Calculated properties

Hf3Mo2Pd (No. 65) by r²SCAN -> stiffness coefficient c11 214 GPa, stiffness coefficient c12 129 GPa, stiffness coefficient c13 128 GPa, stiffness coefficient c22 250 GPa, stiffness coefficient c23 132 GPa, stiffness coefficient c33 245 GPa
MnRhTe4 (No. 10) by r²SCAN+rVV10 -> stiffness coefficient c44 24.2 GPa, stiffness coefficient c55 15.6 GPa, stiffness coefficient c66 19.2 GPa, stiffness coefficient c15 -1.3 GPa, stiffness coefficient c25 -7.4 GPa, stiffness coefficient c35 8.5 GPa
BCrMo (No. 62) by r²SCAN -> stiffness coefficient c44 221 GPa, stiffness coefficient c55 161 GPa, stiffness coefficient c66 219 GPa
Pd4Ag2Au5 (P-1) by r²SCAN -> stiffness coefficient c44 43.1 GPa, stiffness coefficient c55 45.6 GPa, stiffness coefficient c66 35.9 GPa, stiffness coefficient c14 4.1 GPa, stiffness coefficient c15 -4.4 GPa, stiffness coefficient c16 14.9 GPa
AlFePt3 (No. 15) by r²SCAN -> stiffness coefficient c44 73.6 GPa, stiffness coefficient c55 77.3 GPa, stiffness coefficient c66 82.9 GPa, stiffness coefficient c15 26.5 GPa, stiffness coefficient c25 -38.1 GPa, stiffness coefficient c35 21.1 GPa
Nb2PdTi (No. 99) by r²SCAN -> stiffness coefficient c11 233 GPa, stiffness coefficient c12 154 GPa, stiffness coefficient c13 122 GPa, stiffness coefficient c33 248 GPa, stiffness coefficient c44 52.0 GPa, stiffness coefficient c66 55.9 GPa
Ag2Ga3Zn6 (No. 2) by r²SCAN -> stiffness coefficient c45 3.4 GPa, stiffness coefficient c46 11.1 GPa, stiffness coefficient c56 13.8 GPa
AsPdZr (No. 189) by r²SCAN -> stiffness coefficient c11 220 GPa, stiffness coefficient c12 119 GPa, stiffness coefficient c13 121 GPa, stiffness coefficient c33 215 GPa, stiffness coefficient c44 77.4 GPa
Cu4Dy4K2S9 (No. 12) by r²SCAN -> stiffness coefficient c44 31.9 GPa, stiffness coefficient c55 32.7 GPa, stiffness coefficient c66 39.3 GPa, stiffness coefficient c15 6.3 GPa, stiffness coefficient c25 1.8 GPa, stiffness coefficient c35 -5.4 GPa
Ga3Ir4La2Zr (No. 115) by r²SCAN -> stiffness coefficient c11 190 GPa, stiffness coefficient c12 102 GPa, stiffness coefficient c13 110 GPa, stiffness coefficient c33 203 GPa, stiffness coefficient c44 24.8 GPa, stiffness coefficient c66 57.6 GPa
O6SrV2 (No. 12) by r²SCAN -> stiffness coefficient c46 25.2 GPa
Y2MgCu4Ga3 (P-4m2) by r²SCAN -> stiffness coefficient c11 118 GPa, stiffness coefficient c12 78.7 GPa, stiffness coefficient c13 80.3 GPa, stiffness coefficient c33 113 GPa, stiffness coefficient c44 36.0 GPa, stiffness coefficient c66 41.3 GPa
AsGaO4 (No. 82) by r²SCAN -> stiffness coefficient c11 53.0 GPa, stiffness coefficient c12 -3.2 GPa, stiffness coefficient c13 22.1 GPa, stiffness coefficient c33 43.7 GPa, stiffness coefficient c44 16.6 GPa, stiffness coefficient c66 14.8 GPa
InO4W (No. 65) by r²SCAN+U -> stiffness coefficient c11 459 GPa, stiffness coefficient c12 52.9 GPa, stiffness coefficient c13 160 GPa, stiffness coefficient c22 339 GPa, stiffness coefficient c23 157 GPa, stiffness coefficient c33 440 GPa
CoIn4Sc5 (No. 123) by r²SCAN -> stiffness coefficient c11 113 GPa, stiffness coefficient c12 51.0 GPa, stiffness coefficient c13 64.9 GPa, stiffness coefficient c33 98.0 GPa, stiffness coefficient c44 64.1 GPa, stiffness coefficient c66 55.4 GPa
C5H5NCl2 (No. 11) by r²SCAN+rVV10 -> stiffness coefficient c46 -0.8 GPa